## Mo2W3Nb (Amm2)
WC results
D(E) averaged from about 0.2 eV below to about 0.2 eV above EF: 0.457 states/eV per atom

## ReWS2Te2, two-dimensional crystal
GGA-PBE results
D(E) averaged from about 0.2 eV below to about 0.2 eV above EF: 0.490 states/eV per atom

## Cr3MnSi4 (R3), +1.6% biaxial strain in the (0001) plane
GGA-PBEsol results
D(E) averaged from about 0.2 eV below to about 0.2 eV above EF: 0.940 states/eV per atom
spin polarization around the Fermi energy: 9.38 %
largest local magnetic moment (spin contribution): 0.879 μB

## CdAu2Pd4Li (Pmmm)
DFT-LDA results
D(E) averaged from about 0.2 eV below to about 0.2 eV above EF: 0.411 states/eV per atom

## WZrN2 (P-3m1)
WC results
D(E) averaged from about 0.2 eV below to about 0.2 eV above EF: 0.291 states/eV per atom

## VNI (Cmmm), at 6 GPa
optB86b-vdW results
D(E) averaged from about 0.2 eV below to about 0.2 eV above EF: 0.677 states/eV per atom
spin polarization around the Fermi energy: 34.84 %
largest local magnetic moment (spin contribution): 0.971 μB

## SnSeTe (P-3m1)
GGA-PBE results
D(E) averaged from about 0.2 eV below to about 0.2 eV above EF: 0.456 states/eV per atom

## VHf (P-6m2)
MS2 results
D(E) averaged from about 0.2 eV below to about 0.2 eV above EF: 0.732 states/eV per atom
average Fermi velocity: 2.923 10⁵ m/s
spin polarization around the Fermi energy: 11.36 %
largest local magnetic moment (spin contribution): 1.323 μB

## cobalt monoaluminide (Pm-3m), on the lattice of RuAl
GGA-PBE results
D(E) averaged from about 0.2 eV below to about 0.2 eV above EF: 0.577 states/eV per atom
average Fermi velocity: 2.671 10⁵ m/s
largest local magnetic moment (spin contribution): 0.043 μB

## Ag3Cu2Au3 (P-4m2), -1.5% biaxial strain in the (001) plane
GGA-PBE results
remark: doubtful: the k-mesh, or the interpolation on it, may be too coarse
D(E) averaged from about 0.2 eV below to about 0.2 eV above EF: 0.335 states/eV per atom

## Zn2SrSb2 (P-3m1), +3% uniaxial strain along [11-20]
WC results
remark: doubtful
D(E) averaged from about 0.2 eV below to about 0.2 eV above EF: 0.057 states/eV per atom

## NbTiSi2 (Cmmm)
GGA-PBE results
D(E) averaged from about 0.2 eV below to about 0.2 eV above EF: 0.527 states/eV per atom